Ba$_2$SrFeO$_6$ (I4/m, #87)
functional: DFT-r2SCAN
remark: doubtful
E$_f$: -2.3 eV per atom

CdIn4Sb4S (R3m)
functional: r2SCAN+D3(BJ)-ATM
E$_f$: -0.3 eV per atom

Zr$_3$CP (Cmcm, #63)
functional: vdW-DF3-opt2
remark: doubtful: it includes the strain energy of another functional's geometry
E$_f$: -1.1 eV per atom

Ta$_3$VW$_4$ (P4/mmm, #123)
functional: DFT-HSE06
remark: doubtful: it includes the strain energy of another functional's geometry
E$_f$: -0.1 eV per atom

TiIrP (P$\bar{6}$2m, #189)
functional: PET-OMat-S (machine-learned potential)
E$_f$: -1.0 eV per atom

Cd$_3$Zn$_2$S$_5$ (Cm, #8)
functional: DFT-HSE06
E$_f$: -0.8 eV per atom

HfNbO6Pb2 (Fm-3m)
functional: DFT-PBEsol
E$_f$: -2.3 eV per atom

CoPt$_3$Al$_4$ (R3, #146)
functional: DFT-HSE06
E$_f$: -0.9 eV per atom

SrBeAsH (P3m1, #156)
functional: SevenNet-0 (machine-learned potential)
E$_f$: -0.8 eV per atom

HfNiSi2 (P4/nmm)
functional: r2SCAN+rVV10
E$_f$: -0.6 eV per atom

ZrGeSSe3 (Cmc21)
functional: rev-vdW-DF2
remark: doubtful: it includes the strain energy of another functional's geometry
E$_f$: -0.9 eV per atom

K$_3$InBr$_4$ (I4/mmm, #139)
functional: DFT-PBEsol
E$_f$: -1.6 eV per atom

SrAgSbSe3 (P21/m)
functional: DFT-PBEsol
E$_f$: -0.8 eV per atom

KCdSbCl$_6$ (P312, #149)
functional: r2SCAN+SOC
remark: doubtful: it includes the strain energy of another functional's geometry
E$_f$: -1.4 eV per atom

Ca2Pd2SnGe3 (Cm)
functional: DFT-PBEsol
E$_f$: -0.7 eV per atom

W6S8TeSe3 (Cm)
functional: PET-OMat-S (machine-learned potential)
remark: doubtful: it includes the strain energy of another functional's geometry
E$_f$: -0.7 eV per atom

Pd$_3$Cu (P6$_3$/mmc, #194)
functional: DFT-HSE06
remark: doubtful: it includes the strain energy of another functional's geometry
E$_f$: -0.1 eV per atom

BaMg6Ag2Au2 (Amm2)
functional: DFT-r2SCAN
E$_f$: -0.4 eV per atom

RuPdPtO6 (P312)
functional: r2SCAN+rVV10
E$_f$: -0.7 eV per atom

Au$_6$Cu (I4/mmm, #139)
functional: DFT-r2SCAN
remark: doubtful: the cells may differ in a second way, such as a distortion that only some of them made, so their differences needn't come from the stated change
E$_f$: 0.0 eV per atom

Tl$_2$LiAgI$_2$Cl$_2$ (Pmm2, #25)
functional: BEEF-vdW
E$_f$: -1.0 eV per atom

AlB2-type ZrB$_2$ (P6/mmm, #191)
functional: optB88-vdW
remark: doubtful: it includes the strain energy of another functional's geometry
E$_f$: -1.0 eV per atom
observed: formation enthalpy = -324 kJ/mol, or -1.119 eV/atom (298 K)

Ta$_2$TiNi$_3$Al$_{18}$ (C2, #5)
functional: TM
remark: doubtful: it includes the strain energy of another functional's geometry
E$_f$: -0.3 eV per atom

AuCu$_4$ (Immm, #71)
functional: r2SCAN+D4
E$_f$: 0.0 eV per atom